Calculated properties

Ag on the Si site in SiO2 [I4_1/amd] (1 of 10 replaced) was studied in GGA-PBEsol, where its lattice parameter a equals 3.586 Å, its c-axis length equals 8.573 Å, its average distance from the dopant site to its 6 nearest neighbors equals 1.983 Å and its relative change in volume per atom equals 4.928 %.
In2GaAs3 [Imm2] was studied in MACE-MPA-0 (machine-learned potential), where its heat of formation equals -0.27 eV/atom.
Within AM05, FeCo3 (001) [C2/c] (6.1 Å thick) is found to have an electron work function of 4.90 eV.
Within GGA-PBEsol, MoIr3 (111) [Pm-3m] (8.9 Å thick) is found to have an electron work function of 5.39 eV.
Within GGA-PBEsol, Al6As2PSb3 [Pmm2] is found to have a K_0 of 63 GPa.
Within r2SCAN+D3(BJ), BiSb3SeTe5 (010) [Cm] (6.4 Å thick) is found to have an electron affinity (EA) of 4.67 eV.
Within LDA, Sc5Cl8 [C2/m] is found to have a calculated band gap of 0.00 eV.
Si on the Ga site (site 2 of 4) in Ga4AlN5 [R3m] (1 of 16 replaced) was studied in GGA-PBEsol, where its lattice parameter a equals 3.160 Å, its c-axis length equals 38.68 Å, its average distance from the dopant site to its 4 nearest neighbors equals 1.794 Å and its relative change in volume per atom equals -0.296 %.
Ti3MoN2 (100) [Imm2] (8.3 Å thick) was studied in r²SCAN, where its mean nearest-neighbor separation equals 2.022 Å, its film thickness t from the outermost nuclear positions equals 6.654 Å and its separation of the closest pair of atoms equals 1.982 Å.
The neutral S vacancy (site 3 of 3) in Zn5S3Se2 [Cm] (calculated in a cell of 30 atoms) was studied in GGA-PBEsol, where its average outward displacement of the defect's nearest neighbors equals -0.229 Å and its greatest distance moved by any host atom equals 0.666 Å.
Within GGA-PBEsol, the neutral Ni vacancy in CaNi2P2 [I4/mmm] (relative to the pure elements, supercell of 25 atoms) is found to have an E_f of 1.16 eV.
A neutral O interstitial in MgZn4O5 [Cm] (30-atom cell, from the pure elements) was studied in MACE-MPA-0 (machine-learned potential), where its E_f equals 1.46 eV.
RuCuAl4 [I422] was studied in PET-OMat-S (machine-learned potential), where its lowest zone-centre optic mode frequency (negative when imaginary) equals 101.7 1/cm.
Within GGA-PBE, the neutral La vacancy (7-fold site) in La2GeSi [Amm2] (calculated in a cell of 32 atoms) is found to have an average outward displacement of the defect's nearest neighbors of 0.042 Å and a greatest distance moved by any host atom of 0.142 Å.
In4PAsSb2 [R3m] was studied in GGA-PBEsol, where its lattice parameter a equals 4.424 Å and its c-axis length equals 43.39 Å.
A two-dimensional crystal of HfPtSSe3 [Cm] (N = 4 layers) was studied in PBE+D3(BJ) (remark: doubtful), where its electron affinity (EA) equals 4.79 eV.